First-principles data

Compound; Space group; Theory; E_form [eV/atom]
Ir₂LaSi; No. 141; PBE; -1.0